The (1 0 0) surface plane of Na3PSe4 (sodium tetraselenophosphate) (P-421c) (d_slab = 18.4 Å) was studied in PBE, where its mean distance to the closest neighbouring atom equals 2.517 Å, its extent of the slab's atomic coordinates along the surface normal equals 17.66 Å and its shortest nearest-neighbor distance equals 2.215 Å.
Within PBEsol, the TaNb2N3(11-20) surface (P-6m2) (d_slab = 8.8 Å) is found to have a mean distance to the closest neighbouring atom of 2.138 Å, an extent of the slab's atomic coordinates along the surface normal of 7.158 Å and a shortest nearest-neighbor distance of 2.030 Å.
Within PBE, a two-dimensional crystal of NiSn3O4 is found to have a mean distance to the closest neighbouring atom of 2.024 Å, an out-of-plane distance between the outermost atoms of 2.467 Å, a unit cell dimension a of 5.347 Å, an average distance from Sn to its 4 nearest neighbors of 2.261 Å and an average distance from Ni to its 4 nearest neighbors of 1.882 Å.
The (010) surface of In2GaAlN4 (Cm) (6.7 Å film) was studied in PBE, where its mean distance to the closest neighbouring atom equals 1.937 Å, its extent of the slab's atomic coordinates along the surface normal equals 5.521 Å and its shortest nearest-neighbor distance equals 1.811 Å.
the ordered Mg0.25Cd0.5Zn0.25S(0 1 0) surface (Cm) (d_slab = 6.0 Å) was studied in PBEsol, where its mean distance to the closest neighbouring atom equals 2.365 Å, its extent of the slab's atomic coordinates along the surface normal equals 4.477 Å and its shortest nearest-neighbor distance equals 2.242 Å.
the Mo3Ru3Co(11-20) surface (R3m) (d_slab = 5.4 Å) was studied in PBEsol, where its mean distance to the closest neighbouring atom equals 2.512 Å, its extent of the slab's atomic coordinates along the surface normal equals 3.842 Å and its shortest nearest-neighbor distance equals 2.307 Å.
The (001) surface of Ni3In2Sb2 (C2/m) (5.1 Å film) was studied in PBE, where its mean distance to the closest neighbouring atom equals 2.540 Å, its extent of the slab's atomic coordinates along the surface normal equals 3.022 Å and its shortest nearest-neighbor distance equals 2.439 Å.
Within PBE, the (100) surface of ScNbB2 (Pmn21) (4.7 Å film) is found to have a mean distance to the closest neighbouring atom of 2.052 Å, an extent of the slab's atomic coordinates along the surface normal of 3.478 Å and a shortest nearest-neighbor distance of 1.733 Å.
A two-dimensional crystal of ordered GaSe0.5S0.5 (P-3m1) (1-layer) was studied in PBE+D3(BJ), where its mean distance to the closest neighbouring atom equals 2.411 Å, its out-of-plane distance between the outermost atoms equals 4.726 Å and its unit cell dimension a equals 3.679 Å.
Within PBE, the (010) surface of Ta2O5 (Cmmm) (6.6 Å film) is found to have a mean distance to the closest neighbouring atom of 1.939 Å, an extent of the slab's atomic coordinates along the surface normal of 4.551 Å and a shortest nearest-neighbor distance of 1.893 Å.
Within PBEsol, the β-tin(1 1 0) surface (I41/amd) (d_slab = 4.1 Å) is found to have a mean distance to the closest neighbouring atom of 2.944 Å, an extent of the slab's atomic coordinates along the surface normal of 1.950 Å and a shortest nearest-neighbor distance of 2.944 Å.
The (010) surface of orthorhombic PtSi (Pnma) (7.3 Å film) was studied in PBE, where its mean distance to the closest neighbouring atom equals 2.396 Å, its extent of the slab's atomic coordinates along the surface normal equals 5.414 Å and its shortest nearest-neighbor distance equals 2.369 Å.
Within PBEsol, the TiNbCu2(1 0 0) surface (P2/m) (d_slab = 4.8 Å) is found to have a mean distance to the closest neighbouring atom of 2.606 Å, an extent of the slab's atomic coordinates along the surface normal of 3.162 Å and a shortest nearest-neighbor distance of 2.595 Å.
The (0 0 1) surface plane of HfGe2 (hafnium digermanide) (Cmcm) (d_slab = 5.6 Å) was studied in r2SCAN, where its mean distance to the closest neighbouring atom equals 2.628 Å, its extent of the slab's atomic coordinates along the surface normal equals 3.972 Å and its shortest nearest-neighbor distance equals 2.486 Å.
Within PBEsol, the (10-10) surface of wurtzite ZnS (P63mc) (9.8 Å film) is found to have a mean distance to the closest neighbouring atom of 2.264 Å, an extent of the slab's atomic coordinates along the surface normal of 8.004 Å and a shortest nearest-neighbor distance of 2.198 Å.
Within PBEsol, the FeB-type YNi(0 1 0) surface (d_slab = 6.1 Å) is found to have a mean distance to the closest neighbouring atom of 2.580 Å, an extent of the slab's atomic coordinates along the surface normal of 3.962 Å and a shortest nearest-neighbor distance of 2.398 Å.
the ordered LaNiGa1.5Al0.5(1 0 0) surface (Cmmm) (d_slab = 4.2 Å) was studied in PBE, where its mean distance to the closest neighbouring atom equals 2.528 Å, its extent of the slab's atomic coordinates along the surface normal equals 3.502 Å and its shortest nearest-neighbor distance equals 2.362 Å.
the Sc2GaN3(10-10) surface (P-3m1) (d_slab = 5.4 Å) was studied in PBEsol, where its mean distance to the closest neighbouring atom equals 1.958 Å, its extent of the slab's atomic coordinates along the surface normal equals 4.985 Å and its shortest nearest-neighbor distance equals 1.850 Å.
Within PBE, the cotunnite-type calcium fluoride(0 1 0) surface (d_slab = 7.3 Å) is found to have a mean distance to the closest neighbouring atom of 2.268 Å, an extent of the slab's atomic coordinates along the surface normal of 6.214 Å and a shortest nearest-neighbor distance of 2.259 Å.
Within PBEsol, the B20 nickel monosilicide(0 0 1) surface (d_slab = 8.9 Å) is found to have a mean distance to the closest neighbouring atom of 2.310 Å, an extent of the slab's atomic coordinates along the surface normal of 7.632 Å and a shortest nearest-neighbor distance of 2.255 Å.
Within PBE, the (100) surface of CdSn2O3 (C2/m) (13.7 Å film) is found to have a mean distance to the closest neighbouring atom of 2.163 Å, an extent of the slab's atomic coordinates along the surface normal of 12.04 Å and a shortest nearest-neighbor distance of 2.067 Å.
Within PBE, the (11-20) surface of Ga2CS (R3m) (3.5 Å film) is found to have a mean distance to the closest neighbouring atom of 2.037 Å, an extent of the slab's atomic coordinates along the surface normal of 2.002 Å and a shortest nearest-neighbor distance of 1.938 Å.
Within PBEsol, the (11-20) surface of MoRh (P-6m2) (6.9 Å film) is found to have a mean distance to the closest neighbouring atom of 2.610 Å, an extent of the slab's atomic coordinates along the surface normal of 5.258 Å and a shortest nearest-neighbor distance of 2.599 Å.
Within PBEsol, the (11-20) surface of CdHgSe2 (P3m1) (8.7 Å film) is found to have a mean distance to the closest neighbouring atom of 2.592 Å, an extent of the slab's atomic coordinates along the surface normal of 6.892 Å and a shortest nearest-neighbor distance of 2.565 Å.
Within PBEsol, the ScIrSi3(1 0 0) surface (I4mm) (d_slab = 6.1 Å) is found to have a mean distance to the closest neighbouring atom of 2.417 Å, an extent of the slab's atomic coordinates along the surface normal of 4.335 Å and a shortest nearest-neighbor distance of 2.250 Å.
the InGaAlP3(11-20) surface (P3m1) (d_slab = 7.9 Å) was studied in PBEsol, where its mean distance to the closest neighbouring atom equals 2.365 Å, its extent of the slab's atomic coordinates along the surface normal equals 6.775 Å and its shortest nearest-neighbor distance equals 2.325 Å.
the ZrPtSi2(1 0 0) surface (Pmn21) (d_slab = 6.1 Å) was studied in PBEsol, where its mean distance to the closest neighbouring atom equals 2.534 Å, its extent of the slab's atomic coordinates along the surface normal equals 4.316 Å and its shortest nearest-neighbor distance equals 2.439 Å.
Within PBEsol, the NaCl-type strontium telluride(1 1 0) surface (d_slab = 11.7 Å) is found to have a mean distance to the closest neighbouring atom of 3.241 Å, an extent of the slab's atomic coordinates along the surface normal of 9.439 Å and a shortest nearest-neighbor distance of 3.180 Å.
the rutile molybdenum dioxide(0 0 1) surface (d_slab = 7.9 Å) was studied in PBEsol, where its mean distance to the closest neighbouring atom equals 1.901 Å, its extent of the slab's atomic coordinates along the surface normal equals 5.991 Å and its shortest nearest-neighbor distance equals 1.874 Å.
Within PBEsol, the MnFe2Co2(0 1 0) surface (Imm2) (d_slab = 6.9 Å) (remark: doubtful) is found to have a mean distance to the closest neighbouring atom of 2.412 Å, an extent of the slab's atomic coordinates along the surface normal of 5.417 Å and a shortest nearest-neighbor distance of 2.383 Å.
the tetragonal molybdenum digermanide(0 0 1) surface (d_slab = 4.1 Å) was studied in PBEsol, where its mean distance to the closest neighbouring atom equals 2.613 Å, its extent of the slab's atomic coordinates along the surface normal equals 2.587 Å and its shortest nearest-neighbor distance equals 2.587 Å.
Within PBEsol, the ordered SrS0.25Se0.75(10-10) surface (R-3m) (d_slab = 6.3 Å) is found to have a mean distance to the closest neighbouring atom of 2.890 Å, an extent of the slab's atomic coordinates along the surface normal of 8.014 Å and a shortest nearest-neighbor distance of 2.724 Å.